Computed values

Formula  System  Functional  Remark  Decadic logarithm of the reactive sticking coefficient at 300 °C in the absence of blocking by the layer
surface reaction Mo(CH₂CHCH₂)₄_ads → Mo(CH₂CHCH₂)₃_ads + CH₂CHCH₂_ads on Mo(110) with a H precoverage of 11.4 × 10¹⁴ atoms/cm²  1.75 nm² surface supercell  harmonic transition-state theory on optB88-vdW//rev-vdW-DF2  the same calculation in rev-vdW-DF2 missed its lab check on clean surfaces' barriers; any barrier to entering the layer is left out; may be too fast, as any rise to the separated fragments isn't counted  -0.1
reaction Ru(C6H6)(chd)* → Ru(C6H6)* + chd* on Ru(10-15) precovered with 11.8 H per nm²  1.69 nm² cell, chd: 1,3-cyclohexadiene  harmonic transition-state theory on r²SCAN+rVV10//rev-vdW-DF2  the same calculation in rev-vdW-DF2 missed its lab check on clean surfaces' barriers; DFT didn't follow the whole path; may be too fast, as any rise to the separated fragments isn't counted  0.0